crystal; symmetry; theory; density [g/cm³]; energy above competing phases [meV/atom]; cohesive energy [eV/atom]; states at Fermi level [per eV per atom]
Cu7Ga; Fm-3m; r2SCAN meta-GGA; 9.09; 3; 3.81; 0.24